Computed values

- Zr_Pt in free-standing monolayer 1T-PtSe2: rev-vdW-DF2 stable charge state at midgap Fermi level 0.00 e
- a-InZnO (In:Zn = 2:1), In atom (with a share of the trapped electrons; neighbours O at 2.07, 2.16, 2.23 and 2.24 Å; nearest metal In at 2.91 Å; 1.88 Å from the defect) at an O vacancy with one H 2.5 Å away (charge -1; as H on metal; the missing O was bonded to 4 In; the metals nearest to the vacant site are In at 1.6 Å, In at 1.9 Å, In at 2.4 Å, In at 2.6 Å and Zn at 3.6 Å): HSE06 ΔSCF on r2SCAN geometries (remark: not checked against measurements; a learned potential made the glass; it may ionize in a larger cell; metals trap two of the electrons, and in HSE06 such forms are almost never as stable as charge +1; without the cell's charged background, about 0.2 eV higher per unit of positive charge) In 3d XPS binding energy shift vs. the mean over In atoms in the defect-free film -0.38 eV
- CH3CH2I* → CH3CHI* + H* on Ru(0001) at a p-cymene precoverage of 0.6 nm⁻², 1.59 nm² cell, cymene: p-cymene: RPBE//rev-vdW-DF2 (remark: only an estimate, as no saddle converged; the clean surface's cell may differ in width; the clean surface's value is doubtful; further bonds break past the saddle; the top lies below the separated reactants or products) ETS(covered) − ETS(clean), both relative to the gas phase 0.44 eV
- single He atom inserted into amorphous Ta2N, averaged over the simulated samples: r2SCAN on a learned potential's geometries (remark: a learned potential made the glass; too high, as those sites weren't relaxed in DFT) median site energy of the other sites relative to the most stable site 2.56 eV
- carbon vacancy close to the interface between a SiO2 overlayer and 4H-SiC(11-20), 4H-SiC side of interface 1, depth 0.7 Å, site with 4 Si neighbors: HSE06 (remark: one site in one model; the defect moves or rebonds away from this site; includes a wider rearrangement of the stack; this method missed its lab check) trap energy ET − EV for the 0/-1 transition, with respect to the a-SiO2 valence band 5.28 eV, (0/-1) charge transition level below the CBM of amorphous SiO2 2.19 eV
- an intermediate of the gas-phase ligand exchange Cu(iPr-amd) + Al(N(CH3)2)3 → Cu(N(CH3)2) + Al(N(CH3)2)2(iPr-amd), singlet, with both the old and the new bonds; iPr-amd: N,N'-diisopropylacetamidinate: PBE0-D3(BJ)//ωB97X-D3(BJ) (remark: not checked against measurements) H(298 K) − ΣH(free reactants, 298 K) -253.5 kJ mol⁻¹
- shorted MFM stack of IrAl(110)/o-ZrO2(001) (Pca21)/IrAl(110), 8 cation planes thick, CsCl-type IrAl strained to fit the film, abrupt single-domain model, polarization counted from cubic fluorite, polarized from bottom to top, with one O moved from the film's outermost layer into the electrode at the bottom interface, one per 80 Å², neutral cell, planes counted from the interface that the polarization points away from: r2SCAN+rVV10 (remark: not checked against measurements; an electrode reconstructed) N(EF) in cation plane 1 0.072 per eV per cation, N(EF) in cation plane 2 0.0028 per eV per cation, N(EF) in cation plane 3 0.00022 per eV per cation, N(EF) in cation plane 4 1.7e-05 per eV per cation, N(EF) in cation plane 5 1.7e-05 per eV per cation, N(EF) in cation plane 6 0.00021 per eV per cation
- zinc-blende gallium arsenide, C on the As site neighboring an As-on-Ga antisite defect, lowest formation energy configuration for each q: HSE06 formation energy change ΔE_form at the VBM for defect charge +1 and a -1.5% hydrostatic change in cell volume -174 meV, formation energy change ΔE_form at the VBM for defect charge +1 and a +1.5% hydrostatic change in cell volume 166 meV, strain-induced change in formation energy of the defect in charge state +1 with the Fermi level at the valence band maximum, most favourable orientation, (001) biaxial strain of -2% -192 meV, strain-induced change in formation energy of the defect in charge state +1 with the Fermi level at the valence band maximum, most favourable orientation, (001) biaxial strain of +2% 387 meV, change in defect formation energy at -1% strain under uniaxial stress along [110] for charge state +1, most favorable orientation, Fermi level at the VBM -9 meV, change in defect formation energy at +1% strain under uniaxial stress along [110] for charge state +1, most favorable orientation, Fermi level at the VBM 94 meV
- wurtzite AlN (space group P63mc), Ge on Al's site next to Hf on Al's site, charge 0, atom: Hf with 4 N at 2.00 to 2.11 Å, part of the defect: HSE06 ΔSCF on r2SCAN geometries (remark: such values missed their lab check, which had only other elements; the frozen core may make Hf's shifts 10 to 20% too large) Hf 4f core-level shift with respect to Hf_Al in the +1 charge state -1.00 eV
- vitreous Si2N2O, reaction Si-O + CH3OH → Si-OCH3 + H-O of one molecule with one Si-O bond, attack on Si bonded to 3 O and 1 N, cleaving one typical 1.61 Å bond to O that bridges 2 Si at 114°: transition-state theory on r2SCAN+rVV10 (remark: not checked against measurements; a learned potential made the glass; the attacked bond doesn't fully break; no tunnelling or back reaction) log₁₀ A (pre-exponential factor A in s⁻¹, with zero-point correction, 900 °C) 13.4
- SiF(ads) on Pt(111): rev-vdW-DF2 (remark: this method missed its lab check) formation energy E_f with respect to gaseous HF, SiH4 and H2 -3.53 eV
- reaction AlH(dmap)* → Al(dmap)* + H* on Al-terminated Ni2Al3(10-11), dmap: 1-dimethylamino-2-propoxide: rev-vdW-DF2 (remark: this method missed its lab check) transition-state energy relative to the adsorbed reactant 0.49 eV
- cubic AlOs (space group Pm-3m), Zn on the Os site: optB86b-vdW on r2SCAN geometries (remark: not checked against measurements) solution energy of Zn relative to bulk Zn and bulk Os 0.37 eV
- tetragonal tungsten disilicide (space group I4/mmm), Ca on the W site, chemical potentials bounded by the elemental phases or spontaneous vacancy formation, competing compounds not considered: r2SCAN (remark: not checked against measurements; may not be converged with the cell's size) dissolution energy of Ca from bulk Ca (W-rich) 4.12 eV, dissolution energy of Ca from bulk Ca (Si-rich) 3.19 eV
- a free-standing (011) film of 6 cation layers cut from polar orthorhombic (Pca21) ZrO2, polar axis c, with 3 H2O taken up on each face and 1 × (H⁺ taken off on the positive face and H⁺ added on the negative face) per 38 Å² cell: r2SCAN on r2SCAN+rVV10 geometries (remark: not checked against measurements; some molecules are loosely bound and turn easily; sensitive to the arrangement of H) difference in vacuum energy level, positively poled face minus negatively poled face -0.77 eV
- a-GaZnO (Ga:Zn = 5:1), Ga atom (bonded to 4 O; 2.39 Å from the defect) at interstitial H (charge +1; as a hydroxyl; nearest metals Ga at 2.4 Å, Zn at 2.6 Å, Ga at 2.6 Å, Zn at 3.1 Å and Ga at 3.1 Å): r2SCAN (remark: not checked against measurements; a learned potential made the glass; includes a lasting rearrangement of the glass; without the cell's charged background, about 0.2 eV higher per unit of positive charge; with the core hole its sign may differ) initial-state gallium 1s core-electron binding energy minus its mean value in the film without defects 0.44 eV, initial-state ΔBE(Ga 1s) vs. the same atom without the defect 0.21 eV
- clean Ir(111), band of the Ti-N stretch of N bonded to two C and Ti (one mode per cell) at the reacting site after the step Ti(NMe2)4 → Ti(NMe2)3* + NMe2*, cell area 1.0 nm²: PBEsol (remark: such values missed their lab check in r2SCAN+rVV10; the product may have lower forms) harmonic wavenumber 553 cm^-1
- gaseous Co(iPr-amd), name: (N,N'-diisopropylacetamidinato)cobalt: G0W0@ωB97X-D3(BJ)//ωB97X-D3(BJ) (remark: not checked against measurements) IE of occupied level 31, numbered from the top with degenerate levels merged 23.0 eV, IE of occupied level 32, numbered from the top with degenerate levels merged 23.1 eV, IE of occupied level 33, numbered from the top with degenerate levels merged 24.6 eV, IE of occupied level 34, numbered from the top with degenerate levels merged 26.3 eV, IE of occupied level 35, numbered from the top with degenerate levels merged 26.3 eV, IE of occupied level 36, numbered from the top with degenerate levels merged 28.3 eV
- amorphous Y2O3, reaction Y-O + HCl → Y-Cl + H-O of one molecule with one Y-O bond, at one 2.27 Å bond picked for a low product, with the attacked Y bonded to 7 O, and the leaving O to 4 Y at angles of 93°, 123° and 133° to the bond: PBE0-D3(BJ) on r2SCAN+rVV10 geometries (remark: a learned potential made the glass; the molecule falls apart with no barrier; the attacked bond doesn't fully break) theoretical zone-center band gap of the reacted supercell 5.78 eV
- amorphous In-Ga-Zn-O (In:Ga:Zn = 2:3:1), Ga atom (bonded to 4 O; 3.95 Å from the defect) at an O vacancy (charge +2; the missing O was bonded to 2 Ga and 1 Zn; nearest metals Ga at 2.0 Å, Zn at 2.1 Å, Zn at 2.7 Å, Ga at 3.2 Å and Ga at 3.2 Å): r2SCAN (remark: such values missed their lab check; a learned potential made the glass; includes a lasting rearrangement of the glass) quadrupole interaction constant C_Q of the ⁷¹Ga nucleus -17.0 MHz, quadrupole asymmetry parameter η 0.53
- tetragonal niobium arsenide (space group I41md), freestanding 0.68-nm-thick (112)-oriented thin film, 6 atomic planes, different top and bottom terminations (top: Nb), ordered array of 3.2 Cl adatoms per nm² on the upper surface: r2SCAN (remark: magnetic here, unlike the bulk, perhaps spuriously) z(Cl) − z(highest film atom) 1.87 Å, smallest Cl adatom–Nb nearest-neighbour separation 2.55 Å
- a-InGaO (In:Ga = 1:2), O atom (bonded to 1 In and 2 Ga; 3.93 Å from the defect) at an O vacancy holding one H (charge -1; as H on metal; the missing O was bonded to 2 In and 1 Ga; nearest metals In at 1.9 Å, In at 1.9 Å, Ga at 1.9 Å, In at 3.3 Å and Ga at 3.5 Å): r2SCAN (remark: not checked against measurements; a learned potential made the glass; metals trap two of the electrons, and in HSE06 such forms are almost never as stable as charge +1; without the cell's charged background, about 0.2 eV higher per unit of positive charge; with the core hole its sign may differ) initial-state oxygen 1s core-electron binding energy minus its mean value in the film without defects -0.22 eV, initial-state ΔBE(O 1s) vs. the same atom without the defect -0.17 eV
- gas-phase ion-pair formation e⁻ + GeMe3(NHMe) → GeMe2(NHMe)⁺ + CH3⁻ + e⁻: CCSD(T)//ωB97X-D3(BJ) (remark: not checked against measurements) thermochemical threshold at 0 K 9.06 eV
- reaction Rh(EtCp)(cod)* → Rh(cod)* + (EtCp)* on Rh(211) precovered with 11.2 H per nm², 1.78 nm² cell, cod: 1,5-cyclooctadiene: harmonic transition-state theory on optB88-vdW//rev-vdW-DF2 (remark: the same calculation in rev-vdW-DF2 missed its lab check on clean surfaces' barriers; an adsorbate's ring lies on the surface, and has nearly left its metal; may be too fast, as any rise to the separated fragments isn't counted) log10(k1/s⁻¹), forward step, T = 200 °C 10.4, log10(k1/s⁻¹), forward step, T = 300 °C 10.9, log10(k1/s⁻¹), forward step, T = 400 °C 11.2